DFT results

We ran hybrid DFT (HSE06) on N_O in amorphous In-Ga-Zn-O (In:Ga:Zn = 2:3:1) (O site originally coordinated by two Ga (1.86, 2.06 Å) and two In (2.20, 2.23 Å), Fermi level at the CBM, relative to ½N2 and ½O2) (remark: a learned potential made the glass; not checked against measurements, and a related check on crystals missed; one site in one model) and found that its E^f (q = +1) is 5.73 eV and its E^f (q = -1) is 3.34 eV.
We ran optB88-vdW//rev-vdW-DF2 on Mo(HF)NF2 adsorbed on the Mo/N-terminated (001) surface of β-Mo2N (remark: the same calculation in rev-vdW-DF2 missed its lab check) and found that its formation energy referenced to solid Mo and gas-phase HF, NH3 and H2 is -3.21 eV.